Calculated properties

Ga9Cd3Ag7Te20 in R3
functional: r2SCAN+rVV10
bulk modulus B0: 28 GPa

W2ReB6 in Cmcm
functional: r²SCAN
bulk modulus B0: 333 GPa

CsCl-type OsSi
functional: r²SCAN
bulk modulus B0: 319 GPa

YGdH2O2 in I-42d
functional: r²SCAN
bulk modulus B0: 130 GPa

Bi7Te in P-3m1
functional: r2SCAN+rVV10
bulk modulus B0: 36 GPa

SrGa2Si4 in Cmc21
functional: r²SCAN
bulk modulus B0: 75 GPa

RbCuTe2Se2 in P212121
functional: r²SCAN
bulk modulus B0: 15 GPa

Li2Si2O5 in Aem2
functional: r²SCAN
bulk modulus B0: 72 GPa